Simulation summary

When an O atom (bonded to 1 Ga and 2 Zn; 1.69 Å from the defect) at interstitial H (charge +1; as a hydroxyl; nearest metals Zn at 2.4 Å, Ga at 2.4 Å, Zn at 2.6 Å, In at 2.7 Å and Ga at 2.8 Å) in amorphous oxide with a metal composition of In:Ga:Zn = 1:1:4 is calculated with DFT (r2SCAN) (remark: such values missed their lab check; a learned potential made the glass; includes a lasting rearrangement of the glass; the sign means little, as η is near 1), the oxygen-17 quadrupolar coupling C_Q is -3.35 MHz and the quadrupolar asymmetry parameter η_Q is 0.97.

When an O atom (bonded to 1 In, 1 Ga and 2 Zn at 1.86 to 2.39 Å) in amorphous oxide with a metal composition of In:Ga:Zn = 1:1:2 (no defects, quench #7) is calculated with HSE06 on r2SCAN geometries (remark: such values missed their lab check; a learned potential made the glass), the oxygen-17 quadrupolar coupling C_Q is 2.73 MHz.

We ran DFT (r2SCAN) on an O atom (bonded to 3 In; 2.88 Å from the defect) at interstitial H (charge +1; as a hydroxyl; nearest metals In at 2.5 Å, In at 2.6 Å, In at 2.7 Å, In at 2.8 Å and Zn at 2.9 Å) in amorphous indium zinc oxide with an atomic In:Zn ratio of 5:1 (remark: such values missed their lab check; a learned potential made the glass) and found that its oxygen-17 quadrupolar coupling C_Q is 5.02 MHz and its quadrupolar asymmetry parameter η_Q is 0.34.

We ran HSE06 on r2SCAN geometries on an O atom (bonded to 3 In and 1 Ga; 2.90 Å from the defect) at an O vacancy holding two H (charge 0; as two H on metals; the missing O was bonded to 2 Ga and 1 Zn; nearest metals Ga at 1.6 Å, Ga at 2.1 Å, Zn at 2.1 Å, Ga at 3.2 Å and In at 3.5 Å) in amorphous In-Ga-Zn oxide (In:Ga:Zn = 10:1:1) (remark: such values missed their lab check; a learned potential made the glass; includes a lasting rearrangement of the glass) and found that its oxygen-17 quadrupolar coupling C_Q is -2.11 MHz.

When an O atom (bonded to 1 In and 3 Zn; 3.35 Å from the defect) at an O vacancy (charge 0; the missing O was bonded to 1 In and 2 Zn; nearest metals Zn at 1.2 Å, In at 1.8 Å, Zn at 2.5 Å, Zn at 3.3 Å and Zn at 3.3 Å) in amorphous oxide with a metal composition of In:Ga:Zn = 2:1:3 is calculated with HSE06 on r2SCAN geometries (remark: such values missed their lab check; a learned potential made the glass), the oxygen-17 quadrupolar coupling C_Q is 2.70 MHz.

We ran LAK on r2SCAN geometries on an O atom (bonded to 3 Zn; to 1 In and 3 Zn without the defect; 3.32 Å from the defect) at interstitial H (charge -1; as H on metal; nearest metals Zn at 1.6 Å, In at 1.9 Å, Zn at 2.1 Å, Zn at 2.6 Å and Zn at 3.2 Å) in amorphous indium zinc oxide with an atomic In:Zn ratio of 1:2 (remark: such values missed their lab check; a learned potential made the glass; usually not the lowest form at this charge) and found that its oxygen-17 quadrupolar coupling C_Q is -3.07 MHz.

When an O atom (bonded to 3 In and 1 Ga; 3.32 Å from the defect) at an O vacancy holding two H (charge +2; as one H on metal and a hydroxyl; the missing O was bonded to 2 In and 2 Ga; nearest metals Ga at 1.9 Å, In at 2.2 Å, In at 2.3 Å, Ga at 3.3 Å and Ga at 3.5 Å) in amorphous indium gallium oxide with an atomic In:Ga ratio of 2:1 is calculated with DFT (r2SCAN) (remark: such values missed their lab check; a learned potential made the glass; the sign means little, as η is near 1), the oxygen-17 quadrupolar coupling C_Q is 1.91 MHz and the quadrupolar asymmetry parameter η_Q is 0.90.

We ran HSE06 on r2SCAN geometries on an O atom (bonded to 3 Ga; 3.00 Å from the defect) at interstitial H (charge -1; as H on metal; nearest metals Ga at 1.5 Å, Ga at 2.5 Å, Ga at 2.8 Å, Ga at 3.2 Å and Ga at 3.4 Å) in amorphous Ga2O3 (remark: such values missed their lab check; a learned potential made the glass; usually not the lowest form at this charge) and found that its oxygen-17 quadrupolar coupling C_Q is 3.61 MHz.

When an O atom (bonded to 3 In; 2.54 Å from the defect) at an O vacancy holding two H (charge +2; as one H on metal and a hydroxyl; the missing O was bonded to 3 In and 1 Ga; nearest metals Ga at 2.0 Å, In at 2.1 Å, In at 2.2 Å, In at 2.4 Å and In at 3.6 Å) in amorphous indium gallium oxide with an atomic In:Ga ratio of 3:1 is calculated with LAK on r2SCAN geometries (remark: such values missed their lab check; a learned potential made the glass), the oxygen-17 quadrupolar coupling C_Q is 4.62 MHz.

When an O atom (neighbours Ga at 1.82 Å (which has 5 O), Ga at 1.85 Å (4 O), In at 2.09 Å (6 O); 3.66 Å from the defect) at interstitial H (charge -1; as H on metal; nearest metals Ga at 1.5 Å, Ga at 1.9 Å, Ga at 2.8 Å, In at 3.0 Å and Ga at 3.1 Å) in amorphous indium gallium oxide with an atomic In:Ga ratio of 1:2 is calculated with LAK on r2SCAN geometries (remark: such values missed their lab check; a learned potential made the glass; usually not the lowest form at this charge), the oxygen-17 quadrupolar coupling C_Q is 4.38 MHz and the quadrupolar asymmetry parameter η_Q is 0.41.

We ran DFT (r2SCAN) on an O atom (bonded to 4 Zn at 1.91 to 1.99 Å) in amorphous In-Zn oxide (In:Zn = 2:1) (defect-free, quenched sample 4) (remark: such values missed their lab check; a learned potential made the glass) and found that its oxygen-17 quadrupolar coupling C_Q is -1.09 MHz and its quadrupolar asymmetry parameter η_Q is 0.57.

When an O atom (bonded to 1 Ga and 3 Zn; to 1 Ga and 2 Zn without the defect; 2.87 Å from the defect) at interstitial H (charge +1; as a hydroxyl; nearest metals In at 2.5 Å, Zn at 2.5 Å, Zn at 2.5 Å, Ga at 2.8 Å and Zn at 3.1 Å) in amorphous InGaZnO4 is calculated with DFT (r2SCAN) (remark: such values missed their lab check; a learned potential made the glass), the oxygen-17 quadrupolar coupling C_Q is 3.77 MHz and the quadrupolar asymmetry parameter η_Q is 0.34.

We ran LAK on r2SCAN geometries on an O atom (bonded to 2 In, 1 Ga and 1 Zn; 3.18 Å from the defect) at interstitial H (charge -1; as H on metal; nearest metals In at 1.9 Å, In at 1.9 Å, Ga at 3.2 Å, Ga at 3.3 Å and Ga at 3.3 Å) in amorphous oxide with a metal composition of In:Ga:Zn = 3:1:1 (remark: such values missed their lab check; a learned potential made the glass; usually not the lowest form at this charge) and found that its oxygen-17 quadrupolar coupling C_Q is 2.45 MHz.

We ran LAK on r2SCAN geometries on an O atom (bonded to 2 Ga and 1 Zn; 3.11 Å from the defect) at interstitial H (charge +1; as a hydroxyl; nearest metals Ga at 2.3 Å, Ga at 2.4 Å, Ga at 2.7 Å, Ga at 2.9 Å and Ga at 3.1 Å) in amorphous gallium zinc oxide with an atomic Ga:Zn ratio of 5:1 (remark: such values missed their lab check; a learned potential made the glass) and found that its oxygen-17 quadrupolar coupling C_Q is 5.49 MHz.

When an O atom (bonded to 2 Ga and 1 Zn; 2.79 Å from the defect) at interstitial H (charge +1; as a hydroxyl; nearest metals Zn at 2.4 Å, Ga at 2.5 Å, In at 2.7 Å, Zn at 2.8 Å and Zn at 2.9 Å) in amorphous In-Ga-Zn oxide (In:Ga:Zn = 1:2:1) is calculated with LAK on r2SCAN geometries (remark: such values missed their lab check; a learned potential made the glass), the oxygen-17 quadrupolar coupling C_Q is 4.08 MHz.

We ran DFT (r2SCAN) on an O atom (bonded to 1 In and 2 Ga at 1.88 to 2.10 Å) in amorphous indium gallium oxide with an atomic In:Ga ratio of 1:5 (no defects, quench #3) (remark: such values missed their lab check; a learned potential made the glass) and found that its oxygen-17 quadrupolar coupling C_Q is 6.77 MHz and its quadrupolar asymmetry parameter η_Q is 0.28.